formula	case	functional	remark	O 1s binding energy (referenced to the vacuum level of the adsorbate-free surface, calibrated to one measured line) [eV]	O 1s BE shift from the substrate signal [eV]
surface-hydroxylated m-HfO2(-111) (2.3 OH_t and 2.3 OH_br per nm²)	surface O atom (bonded to 3 Hf, and to Si of the adsorbate; 1.3 Å below the adsorbate-free surface's top heavy atom) beside the adsorbed product of the step O-Si(OEt)3* + H2O → O-Si(OH)(OEt)2* + EtOH (earlier: Si(OEt)4 binds at O-H and loses OEt as EtOH), coverage 0.76 per nm²	HSE06 ΔSCF on r²SCAN+rVV10 geometries	its lab check passed, but had no case like this; the product may have lower forms	535.46	0.27
a-SiO2 (4.1 OH/nm²)	O atom (bonded to C and Hf; one of 4 alike) of intact adsorbed Hf(OEt)4, coverage 0.34 per nm²	HSE06 ΔSCF on r²SCAN+rVV10 geometries	its lab check passed, but had no case like this; one small patch, and a learned potential made the glass; the surface is metastable, as it has a lower form; at best metastable, as a reacted form is lower	536.72	-1.45